DFT results

r²SCAN gives Ni11GaGe4Si2O24 (space group P-3m1, No. 164) (remark: the magnetic order is undecided) a magnetization M of 0.50 μB per atom.

r2SCAN+U predicts that NiNb2O6 (space group P4_2/mnm, No. 136) has a mass per unit volume of 5.55 g/cc and an energy above the convex hull of competing phases of 30 meV per atom.

r²SCAN predicts that Zr4Mo3Tc5 (space group P-6m2, No. 187) has an E_f of -0.26 eV per atom.

r2SCAN+rVV10 gives BiTh2Te3 (space group P-4m2) a volume of 31.0 Å^3/atom.

r2SCAN+rVV10 predicts that Ti6Ru5OsP6 (space group Amm2, No. 38) has an E_f of -1.08 eV per atom.

the Boltzmann equation for a metal (r2SCAN, scaled by Ziman's formula, with PBEsol's spin-orbit correction) gives Mo7Re4RuAl2 (space group P4/mmm) (spin-orbit: if heavy) a phonon-limited resistivity at 77 K from the Ziman formula (r2SCAN, including any spin-orbit correction) of 4.76 uOhm cm.

r²SCAN predicts that NH4Ga4F12 (space group I-43m) has a magnetization M of 0.00 μB per atom.

HSE06 gives HgSi18C18 (space group P3m1, No. 156) a calculated energy band gap of 0.14 eV.

HSE06 gives Tl2Ag2HgZn3As4Se12 (space group C2, No. 5) a calculated energy band gap of 1.79 eV.

r2SCAN with independent particles and HSE06's gap gives NaNbO2 (space group P63/mmc) a polarization anisotropy of the absorption onset of 0.36 eV, an ion-clamped dielectric constant within the independent-particle approximation (IPA) of 7.29, a theoretical maximum solar cell efficiency for a film 500 nm thick of 13.3 % and an absorption coefficient at 589 nm of 0.00 per μm.

Boltzmann equation in r2SCAN+rVV10 predicts that Sr3LaBi3 (space group P2_13, No. 198) (temperature: 300) has a mean κ_lat at T = 300 K obtained by solving the phonon Boltzmann equation with r2SCAN force constants of 1.15 W/m·K, a lattice thermal conductivity along the least conductive direction at 300 K (BTE, r2SCAN) of 1.15 W/m·K, a highest-to-lowest directional ratio of lattice thermal conductivity κ_l at 300 K obtained by solving the BTE with r2SCAN force constants of 1.00, a mean fractional phonon linewidth at T = 300 K from r²SCAN Boltzmann transport calculations of 1.50 % and a proportion of κ_L due to wave-like phonon tunnelling at 300 K (Boltzmann equation, r2SCAN) of 17.21 %.

r²SCAN gives CsCl-type VRu a mass per unit volume of 9.38 g/cc, an energy above the convex hull of competing phases of 17 meV per atom, a cohesive energy of the solid of 5.80 eV per atom and a DOS at E_F of 0.97 per eV per atom.

r2SCAN, from the optical spectrum gives Sr2LaMgIr (space group P4/mmm) a free-carrier plasma energy of 3.28 eV.

r²SCAN gives Bi2TiO5 (space group Cmc2_1, No. 36) an electronic dielectric permittivity ε_el (r2SCAN meta-GGA) of 5.08.

r2SCAN+rVV10 gives InMoS2 (space group P-3m1) a calculated energy band gap of 0.00 eV.

r2SCAN's bands fitted to HSE06's (with spin-orbit coupling) gives La3Cu3Bi4 (space group I-43d, No. 220) (temperature: 300, bands: hse06, carriers: holes, doping: 19) an E_g of the adopted band structure in HSE06 with spin-orbit interaction of 0.26 eV.

r2SCAN+U predicts that Ta2W2O11 (space group C2) has a bulk modulus of 187 GPa.

r2SCANh predicts that MgZnIn4Ge2N8 (space group Pm, No. 6) has a calculated energy band gap of 1.85 eV.

r²SCAN predicts that Cd2Si2AsP3 (space group C2, No. 5) has an electronic dielectric permittivity ε_el (r2SCAN meta-GGA) of 10.01.

the Boltzmann equation for a metal (r2SCAN, scaled by Ziman's formula, with PBEsol's spin-orbit correction) gives PdAgAu (space group I4_1/amd, No. 141) (spin-orbit: if heavy) a phonon-limited resistivity at 77 K from the Ziman formula (r2SCAN, including any spin-orbit correction) of 0.70 uOhm cm.

r2SCAN's bands fitted to HSE06's (with spin-orbit coupling) gives ordered Mg0.2Cd0.8Te (space group I-4m2, No. 119) an E_g of the adopted band structure in HSE06 with spin-orbit interaction of 1.56 eV.

r²SCAN predicts that chalcopyrite MgGeSb2 has a shear modulus μ of 21 GPa and a modulus of elasticity of 54 GPa.

r²SCAN gives Zr3BeB3N (space group R3m) a volume of 11.2 Å^3/atom.

Boltzmann equation in r2SCAN+rVV10 predicts that ordered In0.5Ga0.5P (space group Pmc2_1, No. 26) (temperature: 300) has an average lattice thermal conductivity at 300 K (r2SCAN+rVV10) of 51.6 W/m·K, a lattice thermal conductivity along the least conductive direction at 300 K (BTE, r2SCAN) of 47.27 W/m·K, a highest-to-lowest directional ratio of lattice thermal conductivity κ_l at 300 K obtained by solving the BTE with r2SCAN force constants of 1.22, a mean fractional phonon linewidth at T = 300 K from r²SCAN Boltzmann transport calculations of 0.23 % and a proportion of κ_L due to wave-like phonon tunnelling at 300 K (Boltzmann equation, r2SCAN) of 0.08 %.

r²SCAN gives Dy4MgAl3B16 (space group Pmm2, No. 25) an intrinsic resistivity at 300 K of 12.2 uOhm cm.

r²SCAN gives ZrNbN (space group P4/mmm, No. 123) an E_f of -1.29 eV per atom.

HSE06 predicts that MgZrN2 (space group R-3m, No. 166) has a calculated energy band gap of 2.04 eV.

r2SCAN+U gives SrCrF4 (space group I4/mcm, No. 140) a shear modulus μ of 30 GPa and a modulus of elasticity of 79 GPa.

r²SCAN gives CoNi3Si8 (space group R-3m, No. 166) a bulk modulus of 173 GPa.

Boltzmann equation in r2SCAN predicts that LiCu6In3Hf2O12 (space group P-31m, No. 162) (temperature: 300, grain: 50) has a mean κ_lat at T = 300 K obtained by solving the phonon Boltzmann equation with r2SCAN force constants of 2.23 W/m·K, a lattice thermal conductivity along the least conductive direction at 300 K (BTE, r2SCAN) of 2.22 W/m·K, a highest-to-lowest directional ratio of lattice thermal conductivity κ_l at 300 K obtained by solving the BTE with r2SCAN force constants of 1.01, a mean fractional phonon linewidth at T = 300 K from r²SCAN Boltzmann transport calculations of 7.36 % and an orientationally averaged lattice thermal conductivity κ_lat for 50 nm grains at 300 K from the Boltzmann transport equation with r2SCAN of 1.68 W/m·K.

r2SCAN+rVV10 predicts that a (110)-oriented Rb2HgZn2GeTe6 surface (space group C2/c, No. 15) has an E_surf of 0.28 J/m2.

r²SCAN predicts that CaLaSe2 (space group P4/mmm, No. 123) (spin-orbit: if heavy) has a phonon-limited resistivity at 300 K along the most conductive direction (r2SCAN, with any spin-orbit correction) of 18.81 uOhm cm, a resistivity anisotropy ρ_max/ρ_min (r2SCAN, with any spin-orbit correction) of 1.02, a phonon-limited resistivity at 77 K from the Ziman formula (r2SCAN, including any spin-orbit correction) of 3.26 uOhm cm, a temperature coefficient of the phonon-limited resistivity at 300 K (r2SCAN, with any spin-orbit correction) of 0.354 % per K, a Drude momentum relaxation time of electrons at 300 K in r2SCAN, with any spin-orbit coupling correction included of 14.8 fs and a plasma frequency (r2SCAN, with any SOC correction) of 4.18 eV.